Computed values

[PBEsol] HfSn2GeO8 (Immm): median of the optical transition energies = 8.350 eV
[MVS] BeS (P4_2/mnm): median of the optical transition energies = 8.366 eV
[PBEsol] KAu2AsSe4 (I222): median of the optical transition energies = 3.325 eV
[r2SCAN] Mg4SnS3Te2 (Cm): median of the optical transition energies = 4.587 eV
[r2SCAN] ordered BiTa0.5Nb0.5O4 (P2): median of the optical transition energies = 6.564 eV
[PBEsol] Cs3TlK4S4 (Pm): median of the optical transition energies = 4.931 eV
[r2SCAN] NiCdF6 (R-3), Zn_Cd center, substitution level 1/4 (remark: doubtful: two programs disagree under PBEsol): median of the optical transition energies = 4.065 eV
[evGW0@r²SCAN] IrP2 (P2_1/c): median of the optical transition energies = 5.096 eV